DFT results

We ran HSE06 on r2SCAN geometries on an In atom (neighbours O at 2.07, 2.09, 2.28, 2.37 and 2.37 Å; nearest metal Zn at 3.14 Å; 2.11 Å from the defect) with the most spin in its sphere at an O vacancy (charge +1; the missing O was bonded to 2 In and 1 Zn; nearest metals In at 2.1 Å, In at 2.1 Å, Zn at 2.7 Å, Zn at 3.6 Å and Zn at 3.7 Å) in amorphous InGaZnO4 with a low mass density of 5.53 g cm⁻³ (remark: not checked against measurements; a learned potential made the glass; it may ionize in a larger cell; this method's Ga and In couplings were 30 to 70% too small in two measured radicals; the isotropic part lacks core polarization; this form is never the stable one in HSE06) and found that its isotropic ¹¹⁵In hyperfine coupling is 2667 MHz, its principal ¹¹⁵In hyperfine value (smallest in size) is 2613 MHz, its principal ¹¹⁵In hyperfine value (middle in size) is 2617 MHz and its principal ¹¹⁵In hyperfine value (largest in size) is 2770 MHz.

When an In atom (neighbours O at 2.10, 2.21, 2.28 and 2.46 Å; nearest metal Ga at 2.87 Å; 2.55 Å from the defect) with the most spin in its sphere at an O vacancy holding one H (charge 0; as H on metal; the missing O was bonded to 1 In and 2 Ga; nearest metals Ga at 1.9 Å, In at 2.6 Å, Ga at 2.7 Å, In at 3.0 Å and In at 3.6 Å) in amorphous In-Ga-Zn-O (In:Ga:Zn = 1:2:1) is calculated with HSE06 on r2SCAN geometries (remark: not checked against measurements; a learned potential made the glass; this method's Ga and In couplings were 30 to 70% too small in two measured radicals; the isotropic part lacks core polarization; this form is never the stable one in HSE06), the isotropic ¹¹⁵In hyperfine coupling is 7665 MHz, the principal ¹¹⁵In hyperfine value (smallest in size) is 7570 MHz, the principal ¹¹⁵In hyperfine value (middle in size) is 7582 MHz and the principal ¹¹⁵In hyperfine value (largest in size) is 7843 MHz.

When an In atom (neighbours O at 2.08, 2.12, 2.14, 2.20, 2.30 and 2.35 Å; nearest metal In at 3.04 Å; 4.64 Å from the defect) at an O vacancy (charge +1; the missing O was bonded to 3 In; nearest metals In at 2.0 Å, In at 2.1 Å, In at 2.5 Å, In at 3.4 Å and In at 3.7 Å) in In2O3 with an amorphous structure is calculated with DFT-r2SCAN (remark: not checked against measurements; a learned potential made the glass; this method's Ga and In couplings were 30 to 70% too small in two measured radicals; the isotropic part lacks core polarization; this form is never the stable one in HSE06), the isotropic ¹¹⁵In hyperfine coupling is 32.0 MHz, the principal ¹¹⁵In hyperfine value (smallest in size) is 31.5 MHz, the principal ¹¹⁵In hyperfine value (middle in size) is 31.7 MHz and the principal ¹¹⁵In hyperfine value (largest in size) is 32.7 MHz.

When an In atom (neighbours O at 2.13, 2.13, 2.14 and 2.24 Å; nearest metal Zn at 2.81 Å; 2.28 Å from the defect) with the most spin in its sphere at an O vacancy holding one H (charge 0; as H on metal; the missing O was bonded to 2 In and 1 Zn; nearest metals In at 2.3 Å, Zn at 2.5 Å, Zn at 2.6 Å, In at 2.7 Å and In at 2.8 Å) in In-Zn-O in the amorphous phase (In:Zn at. ratio 1:5) is calculated with LAK on r2SCAN geometries (remark: not checked against measurements; a learned potential made the glass; the structure isn't a minimum in HSE06; the isotropic part lacks core polarization; this form is never the stable one in HSE06), the isotropic ¹¹⁵In hyperfine coupling is 2420 MHz, the principal ¹¹⁵In hyperfine value (smallest in size) is 2319 MHz, the principal ¹¹⁵In hyperfine value (middle in size) is 2322 MHz and the principal ¹¹⁵In hyperfine value (largest in size) is 2618 MHz.

We ran DFT-r2SCAN on an In atom (neighbours O at 2.07, 2.11, 2.12, 2.18 and 2.52 Å; nearest metal In at 3.10 Å; 2.43 Å from the defect) at an O vacancy (charge +1; the missing O was bonded to 4 In; nearest metals In at 2.1 Å, In at 2.3 Å, In at 2.4 Å, In at 2.4 Å and Zn at 3.3 Å) in In-Zn-O in the amorphous phase (In:Zn at. ratio 1:1) (remark: not checked against measurements; a learned potential made the glass; it may ionize in a larger cell; this method's Ga and In couplings were 30 to 70% too small in two measured radicals; the isotropic part lacks core polarization; this form is never the stable one in HSE06) and found that its isotropic ¹¹⁵In hyperfine coupling is 230 MHz, its principal ¹¹⁵In hyperfine value (smallest in size) is 226 MHz, its principal ¹¹⁵In hyperfine value (middle in size) is 227 MHz and its principal ¹¹⁵In hyperfine value (largest in size) is 237 MHz.

We ran LAK on r2SCAN geometries on an In atom (neighbours O at 2.09, 2.10, 2.16, 2.16 and 2.19 Å; nearest metal Ga at 3.33 Å; 4.75 Å from the defect) at an O vacancy (charge +1; the missing O was bonded to 1 In and 2 Ga; nearest metals Ga at 1.8 Å, Ga at 1.9 Å, In at 2.0 Å, Ga at 3.0 Å and Ga at 3.3 Å) in In-Ga-O in the amorphous phase (In:Ga at. ratio 1:2) (remark: not checked against measurements; a learned potential made the glass; the isotropic part lacks core polarization; this form is never the stable one in HSE06) and found that its isotropic ¹¹⁵In hyperfine coupling is 59.9 MHz, its principal ¹¹⁵In hyperfine value (smallest in size) is 58.6 MHz, its principal ¹¹⁵In hyperfine value (middle in size) is 58.9 MHz and its principal ¹¹⁵In hyperfine value (largest in size) is 62.4 MHz.

We ran LAK on r2SCAN geometries on an In atom (neighbours O at 2.02, 2.10, 2.16, 2.21 and 2.28 Å; nearest metal In at 2.97 Å; 4.62 Å from the defect) at an O vacancy (charge +1; the missing O was bonded to 2 In and 1 Ga; nearest metals Ga at 1.8 Å, In at 2.5 Å, In at 2.6 Å, Ga at 2.9 Å and In at 3.6 Å) in In-Ga-O in the amorphous phase (In:Ga at. ratio 3:1) (remark: not checked against measurements; a learned potential made the glass; it may ionize in a larger cell; the isotropic part lacks core polarization; this form is never the stable one in HSE06) and found that its isotropic ¹¹⁵In hyperfine coupling is 69.4 MHz, its principal ¹¹⁵In hyperfine value (smallest in size) is 67.9 MHz, its principal ¹¹⁵In hyperfine value (middle in size) is 68.3 MHz and its principal ¹¹⁵In hyperfine value (largest in size) is 71.9 MHz.

When an In atom (neighbours O at 2.12, 2.12, 2.13, 2.16 and 2.30 Å; nearest metal Zn at 2.86 Å; 4.74 Å from the defect) at an O vacancy (charge +1; the missing O was bonded to 2 In and 2 Zn; nearest metals Zn at 1.8 Å, Zn at 2.3 Å, In at 2.4 Å, In at 2.6 Å and Zn at 2.8 Å) in amorphous In-Zn oxide (In:Zn = 1:3) is calculated with HSE06 on r2SCAN geometries (remark: not checked against measurements; a learned potential made the glass; it may ionize in a larger cell; this method's Ga and In couplings were 30 to 70% too small in two measured radicals; the isotropic part lacks core polarization; this form is never the stable one in HSE06), the isotropic ¹¹⁵In hyperfine coupling is 178 MHz, the principal ¹¹⁵In hyperfine value (smallest in size) is 176 MHz, the principal ¹¹⁵In hyperfine value (middle in size) is 177 MHz and the principal ¹¹⁵In hyperfine value (largest in size) is 182 MHz.

When an In atom (neighbours O at 2.15, 2.17 and 2.18 Å; H at 1.96 Å; nearest metal In at 2.99 Å; 1.79 Å from the defect) with the most spin in its sphere at an O vacancy holding one H (charge 0; as H on metal; the missing O was bonded to 2 In and 1 Zn; nearest metals In at 1.8 Å, Zn at 2.0 Å, In at 2.2 Å, In at 3.5 Å and Ga at 3.5 Å) in amorphous In-Ga-Zn-O (In:Ga:Zn = 4:2:3) is calculated with DFT-r2SCAN (remark: not checked against measurements; a learned potential made the glass; it may ionize in a larger cell; this method's Ga and In couplings were 30 to 70% too small in two measured radicals; the isotropic part lacks core polarization; this form is never the stable one in HSE06), the isotropic ¹¹⁵In hyperfine coupling is 2390 MHz, the principal ¹¹⁵In hyperfine value (smallest in size) is 2317 MHz, the principal ¹¹⁵In hyperfine value (middle in size) is 2328 MHz and the principal ¹¹⁵In hyperfine value (largest in size) is 2524 MHz.

We ran LAK on r2SCAN geometries on an In atom (neighbours O at 2.09, 2.17, 2.18, 2.19, 2.23 and 2.25 Å; nearest metal Zn at 3.02 Å; 5.12 Å from the defect) at an O vacancy (charge +1; the missing O was bonded to 2 Ga and 1 Zn; nearest metals Ga at 1.6 Å, Zn at 2.2 Å, Ga at 2.7 Å, Zn at 2.9 Å and Ga at 3.4 Å) in amorphous In-Ga-Zn oxide (In:Ga:Zn = 2:1:2) (remark: not checked against measurements; a learned potential made the glass; the isotropic part lacks core polarization; this form is never the stable one in HSE06) and found that its isotropic ¹¹⁵In hyperfine coupling is 29.2 MHz, its principal ¹¹⁵In hyperfine value (smallest in size) is 27.9 MHz, its principal ¹¹⁵In hyperfine value (middle in size) is 28.1 MHz and its principal ¹¹⁵In hyperfine value (largest in size) is 31.7 MHz.

We ran HSE06 on r2SCAN geometries on an In atom (neighbours O at 2.16, 2.17, 2.18, 2.20, 2.22 and 2.31 Å; nearest metal Zn at 3.20 Å; 4.37 Å from the defect) at an O vacancy (charge +1; the missing O was bonded to 2 In and 1 Ga; nearest metals In at 1.8 Å, In at 2.1 Å, Ga at 2.3 Å, In at 3.0 Å and Ga at 3.4 Å) in amorphous In-Ga-Zn-O (In:Ga:Zn = 3:2:1) (remark: not checked against measurements; a learned potential made the glass; it may ionize in a larger cell; this method's Ga and In couplings were 30 to 70% too small in two measured radicals; the isotropic part lacks core polarization; this form is never the stable one in HSE06) and found that its isotropic ¹¹⁵In hyperfine coupling is 81.9 MHz, its principal ¹¹⁵In hyperfine value (smallest in size) is 81.2 MHz, its principal ¹¹⁵In hyperfine value (middle in size) is 81.6 MHz and its principal ¹¹⁵In hyperfine value (largest in size) is 82.8 MHz.

We ran DFT-r2SCAN on an In atom (neighbours O at 2.07, 2.08, 2.11, 2.16 and 2.24 Å; nearest metal Zn at 3.12 Å; 3.38 Å from the defect) at interstitial H (charge 0; as H on metal; nearest metals In at 1.9 Å, Ga at 2.5 Å, In at 3.0 Å, Zn at 3.2 Å and In at 3.3 Å) in amorphous In-Ga-Zn-O (In:Ga:Zn = 2:1:1) (remark: a learned potential made the glass; the structure isn't a minimum in HSE06; this method's Ga and In couplings were 30 to 70% too small in two measured radicals; the isotropic part lacks core polarization; this form is never the stable one in HSE06) and found that its isotropic ¹¹⁵In hyperfine coupling is -48.6 MHz, its principal ¹¹⁵In hyperfine value (smallest in size) is -48.2 MHz, its principal ¹¹⁵In hyperfine value (middle in size) is -48.5 MHz and its principal ¹¹⁵In hyperfine value (largest in size) is -49.1 MHz.

We ran DFT-r2SCAN on an In atom (neighbours O at 2.06, 2.08, 2.15, 2.21, 2.25 and 2.57 Å; nearest metal In at 3.11 Å; 5.37 Å from the defect) at an O vacancy (charge +1; the missing O was bonded to 3 In and 1 Ga; nearest metals In at 1.9 Å, In at 2.1 Å, Ga at 2.2 Å, In at 2.7 Å and Ga at 3.3 Å) in In-Ga-O in the amorphous phase (In:Ga at. ratio 2:1) (remark: not checked against measurements; a learned potential made the glass; this method's Ga and In couplings were 30 to 70% too small in two measured radicals; the isotropic part lacks core polarization; this form is never the stable one in HSE06) and found that its isotropic ¹¹⁵In hyperfine coupling is 54.3 MHz, its principal ¹¹⁵In hyperfine value (smallest in size) is 52.2 MHz, its principal ¹¹⁵In hyperfine value (middle in size) is 52.5 MHz and its principal ¹¹⁵In hyperfine value (largest in size) is 58.1 MHz.

When an In atom (neighbours O at 2.05, 2.09 and 2.14 Å; nearest metal Zn at 3.14 Å; 1.86 Å from the defect) with the most spin in its sphere at an O vacancy holding one H (charge 0; as H on metal; the missing O was bonded to 1 In and 2 Ga; nearest metals In at 1.9 Å, Zn at 2.0 Å, In at 2.4 Å, In at 2.5 Å and Ga at 3.4 Å) in amorphous In-Ga-Zn-O (In:Ga:Zn = 4:1:1) is calculated with DFT-r2SCAN (remark: not checked against measurements; a learned potential made the glass; the structure isn't a minimum in HSE06; this method's Ga and In couplings were 30 to 70% too small in two measured radicals; the isotropic part lacks core polarization; this form is never the stable one in HSE06), the isotropic ¹¹⁵In hyperfine coupling is 3457 MHz, the principal ¹¹⁵In hyperfine value (smallest in size) is 3360 MHz, the principal ¹¹⁵In hyperfine value (middle in size) is 3367 MHz and the principal ¹¹⁵In hyperfine value (largest in size) is 3644 MHz.

When an In atom (neighbours O at 2.11, 2.16, 2.25, 2.26, 2.35 and 2.36 Å; nearest metal In at 3.04 Å; 4.06 Å from the defect) at an O vacancy (charge +1; the missing O was bonded to 3 In; nearest metals In at 2.1 Å, In at 2.1 Å, In at 2.1 Å, Ga at 3.5 Å and In at 3.8 Å) in amorphous In-Ga-Zn-O (In:Ga:Zn = 3:1:1) is calculated with LAK on r2SCAN geometries (remark: not checked against measurements; a learned potential made the glass; the isotropic part lacks core polarization; this form is never the stable one in HSE06), the isotropic ¹¹⁵In hyperfine coupling is 55.7 MHz, the principal ¹¹⁵In hyperfine value (smallest in size) is 53.5 MHz, the principal ¹¹⁵In hyperfine value (middle in size) is 53.7 MHz and the principal ¹¹⁵In hyperfine value (largest in size) is 59.9 MHz.

When an In atom (neighbours O at 2.13, 2.17, 2.17, 2.21, 2.21 and 2.24 Å; nearest metal Zn at 3.13 Å; 4.57 Å from the defect) at interstitial H (charge 0; as H on metal; nearest metals Zn at 1.7 Å, In at 2.3 Å, Zn at 2.4 Å, Zn at 2.6 Å and In at 3.2 Å) in In-Zn-O in the amorphous phase (In:Zn at. ratio 2:1) is calculated with LAK on r2SCAN geometries (remark: a learned potential made the glass; the structure isn't a minimum in HSE06; the isotropic part lacks core polarization; this form is never the stable one in HSE06), the isotropic ¹¹⁵In hyperfine coupling is -29.0 MHz, the principal ¹¹⁵In hyperfine value (smallest in size) is -21.2 MHz, the principal ¹¹⁵In hyperfine value (middle in size) is -32.4 MHz and the principal ¹¹⁵In hyperfine value (largest in size) is -33.3 MHz.

When an In atom (neighbours O at 2.12, 2.13, 2.14, 2.15 and 2.31 Å; nearest metal In at 3.43 Å; 4.74 Å from the defect) at an O vacancy (charge +1; the missing O was bonded to 1 In and 2 Ga; nearest metals In at 1.5 Å, Ga at 1.8 Å, Ga at 3.5 Å, Ga at 3.5 Å and In at 3.5 Å) in amorphous In-Ga oxide (In:Ga = 1:1) is calculated with HSE06 on r2SCAN geometries (remark: not checked against measurements; a learned potential made the glass; this method's Ga and In couplings were 30 to 70% too small in two measured radicals; the isotropic part lacks core polarization; this form is never the stable one in HSE06), the isotropic ¹¹⁵In hyperfine coupling is 47.6 MHz, the principal ¹¹⁵In hyperfine value (smallest in size) is 45.6 MHz, the principal ¹¹⁵In hyperfine value (middle in size) is 45.9 MHz and the principal ¹¹⁵In hyperfine value (largest in size) is 51.4 MHz.

We ran LAK on r2SCAN geometries on an In atom (neighbours O at 2.08, 2.08, 2.14, 2.18 and 2.30 Å; H at 2.44 Å; nearest metal In at 3.05 Å; 2.44 Å from the defect) at interstitial H (charge 0; as H on metal; nearest metals Zn at 1.9 Å, In at 2.1 Å, In at 2.4 Å, Zn at 2.8 Å and In at 3.3 Å) in amorphous In-Ga-Zn-O (In:Ga:Zn = 3:1:2) (remark: a learned potential made the glass; the structure isn't a minimum in HSE06; the isotropic part lacks core polarization; this form is never the stable one in HSE06) and found that its isotropic ¹¹⁵In hyperfine coupling is -81.0 MHz, its principal ¹¹⁵In hyperfine value (smallest in size) is -74.0 MHz, its principal ¹¹⁵In hyperfine value (middle in size) is -83.0 MHz and its principal ¹¹⁵In hyperfine value (largest in size) is -85.0 MHz.

When an In atom (neighbours O at 2.05, 2.07, 2.15 and 2.18 Å; nearest metal In at 3.14 Å; 5.0 Å from the defect) at an O vacancy holding one H (charge 0; as H on metal; the missing O was bonded to 1 In and 2 Zn; nearest metals Zn at 1.8 Å, Zn at 2.0 Å, In at 2.1 Å, In at 3.2 Å and Zn at 3.3 Å) in amorphous In-Zn oxide (In:Zn = 1:2) is calculated with DFT-r2SCAN (remark: not checked against measurements; a learned potential made the glass; it may ionize in a larger cell; this method's Ga and In couplings were 30 to 70% too small in two measured radicals; the isotropic part lacks core polarization; this form is never the stable one in HSE06), the isotropic ¹¹⁵In hyperfine coupling is 1359 MHz, the principal ¹¹⁵In hyperfine value (smallest in size) is 1310 MHz, the principal ¹¹⁵In hyperfine value (middle in size) is 1318 MHz and the principal ¹¹⁵In hyperfine value (largest in size) is 1447 MHz.

When an In atom (neighbours O at 2.07, 2.08, 2.18, 2.19 and 2.23 Å; nearest metal Zn at 2.98 Å; 4.87 Å from the defect) at an O vacancy (charge +1; the missing O was bonded to 4 Zn; nearest metals Zn at 2.0 Å, Zn at 2.1 Å, Zn at 2.2 Å, Zn at 3.2 Å and Zn at 3.3 Å) in amorphous In-Ga-Zn-O (In:Ga:Zn = 1:1:4) is calculated with LAK on r2SCAN geometries (remark: not checked against measurements; a learned potential made the glass; the isotropic part lacks core polarization; this form is never the stable one in HSE06), the isotropic ¹¹⁵In hyperfine coupling is 55.8 MHz, the principal ¹¹⁵In hyperfine value (smallest in size) is 53.9 MHz, the principal ¹¹⁵In hyperfine value (middle in size) is 54.2 MHz and the principal ¹¹⁵In hyperfine value (largest in size) is 59.3 MHz.

When an In atom (neighbours O at 2.14, 2.14, 2.15 and 2.16 Å; nearest metal In at 3.15 Å; 1.99 Å from the defect) with the most spin in its sphere at an O vacancy (charge +1; the missing O was bonded to 4 In; nearest metals In at 2.0 Å, In at 2.3 Å, In at 2.4 Å, In at 2.6 Å and In at 3.7 Å) in amorphous In-Ga-Zn-O (In:Ga:Zn = 5:1:3) is calculated with HSE06 on r2SCAN geometries (remark: not checked against measurements; a learned potential made the glass; it may ionize in a larger cell; this method's Ga and In couplings were 30 to 70% too small in two measured radicals; the isotropic part lacks core polarization; this form is never the stable one in HSE06), the isotropic ¹¹⁵In hyperfine coupling is 3587 MHz, the principal ¹¹⁵In hyperfine value (smallest in size) is 3489 MHz, the principal ¹¹⁵In hyperfine value (middle in size) is 3491 MHz and the principal ¹¹⁵In hyperfine value (largest in size) is 3782 MHz.

We ran LAK on r2SCAN geometries on an In atom (neighbours O at 2.12, 2.16, 2.20, 2.27 and 2.45 Å; nearest metal Ga at 3.15 Å; 2.01 Å from the defect) with the most spin in its sphere at an O vacancy (charge +1; the missing O was bonded to 2 In and 2 Ga; nearest metals In at 2.0 Å, In at 2.4 Å, Ga at 2.4 Å, Ga at 2.7 Å and Zn at 3.1 Å) in amorphous In-Ga-Zn-O (In:Ga:Zn = 2:3:1) (remark: not checked against measurements; a learned potential made the glass; it may ionize in a larger cell; the isotropic part lacks core polarization; this form is never the stable one in HSE06) and found that its isotropic ¹¹⁵In hyperfine coupling is 3102 MHz, its principal ¹¹⁵In hyperfine value (smallest in size) is 3029 MHz, its principal ¹¹⁵In hyperfine value (middle in size) is 3033 MHz and its principal ¹¹⁵In hyperfine value (largest in size) is 3245 MHz.

When an In atom (neighbours O at 2.03, 2.13, 2.23 and 2.26 Å; nearest metal Zn at 2.82 Å; 2.15 Å from the defect) with the most spin in its sphere at an O vacancy (charge +1; the missing O was bonded to 1 In, 1 Ga and 1 Zn; nearest metals In at 2.1 Å, Ga at 2.2 Å, Zn at 2.4 Å, Zn at 3.2 Å and Ga at 3.2 Å) in amorphous In-Ga-Zn-O (In:Ga:Zn = 1:3:6) is calculated with HSE06 on r2SCAN geometries (remark: not checked against measurements; a learned potential made the glass; it may ionize in a larger cell; this method's Ga and In couplings were 30 to 70% too small in two measured radicals; the isotropic part lacks core polarization; this form is never the stable one in HSE06), the isotropic ¹¹⁵In hyperfine coupling is 4923 MHz, the principal ¹¹⁵In hyperfine value (smallest in size) is 4830 MHz, the principal ¹¹⁵In hyperfine value (middle in size) is 4831 MHz and the principal ¹¹⁵In hyperfine value (largest in size) is 5107 MHz.

We ran DFT-r2SCAN on an In atom (neighbours O at 2.10, 2.13, 2.15 and 2.17 Å; nearest metal Zn at 3.01 Å; 2.05 Å from the defect) with the most spin in its sphere at an O vacancy (charge +1; the missing O was bonded to 1 In and 3 Zn; nearest metals Zn at 1.8 Å, In at 2.0 Å, Zn at 2.5 Å, Zn at 2.8 Å and Zn at 3.7 Å) in amorphous In-Ga-Zn-O (In:Ga:Zn = 5:1:6) (remark: not checked against measurements; a learned potential made the glass; it may ionize in a larger cell; this method's Ga and In couplings were 30 to 70% too small in two measured radicals; the isotropic part lacks core polarization; this form is never the stable one in HSE06) and found that its isotropic ¹¹⁵In hyperfine coupling is 2658 MHz, its principal ¹¹⁵In hyperfine value (smallest in size) is 2585 MHz, its principal ¹¹⁵In hyperfine value (middle in size) is 2588 MHz and its principal ¹¹⁵In hyperfine value (largest in size) is 2801 MHz.